Calculated properties

ordered SiS0.5TeSe0.5 (Cm) by vdW-DF2 -> calculated VBM–CBM gap 0.80 eV
FrCuO2 (Cmcm) by PBEsol+U -> Debye temperature from elastic wave velocities 164.3 K
ordered GeS0.4Se0.6 (I4/mmm) by r2SCAN50 -> average volume per atom 22.1 Å3/atom
InZn2Ti3 (Cmmm) by r2SCAN+D3(BJ) -> D(E) averaged from about 0.2 eV below to about 0.2 eV above EF 0.500 states/eV per atom, spin polarization near the Fermi level 16.19 %, largest local magnetic moment (spin contribution) 0.894 Bohr magnetons
RbBC (P63/mmc) by DFT-HSE06 -> average volume per atom 12.7 Å3/atom
ordered Sr0.5Ca0.5ZnCl4 (I-4) by DFT-HSE06 -> volumetric mass density 3.021 g/cm³, average nearest-neighbor distance 2.402 angstrom, lattice parameter along the a axis 6.457 angstrom, lattice parameter c 14.30 angstrom, average distance between Sr and its 8 nearest neighbours 3.018 angstrom, average distance between Ca and its 8 nearest neighbours 2.937 angstrom
Sr2NH (P-3m1) by GW (G0W0 from r2SCAN) -> calculated VBM–CBM gap 2.51 eV
ordered In0.25Al0.75Te (P63mc) by PET-MAD-S 1.6+D3(BJ) (machine-learned potential) -> bulk modulus K 27 GPa